Task: estimate the PBEsol on HSE06 geometries result for Hf on Al's site next to Hf on Al's site in wurtzite AlN in P63mc (charge 0, spin 1, about Cs symmetry, nucleus: Al with 4 N at 1.88 to 1.91 Å, 3.04 Å from the atom with the most spin) (remark: the ground state is unsure; the isotropic part lacks core polarization).
Answer: ²⁷Al Fermi contact coupling A_iso 8.90 MHz and ²⁷Al dipolar hyperfine coupling b (A_∥ = a_iso + 2b) 2.28 MHz